| Crystal | Case | Method | Remark | Harmonic normal-mode frequency [1/cm] |
|---|---|---|---|---|
| α-cristobalite SiO2(101) with 4.9 single silanols per nm² | band of the O-H stretch of OH bonded to Si (one mode per cell) at the reacting site before the step O-SiH3* + H2O → O-SiH2(OH)* + H2 (earlier: SiH3(NiPr2) binds at O-H and loses NiPr2 as HNiPr2), 1.6 nm² cell | rev-vdW-DF2 | such values missed their lab check in r2SCAN+rVV10 | 3631 |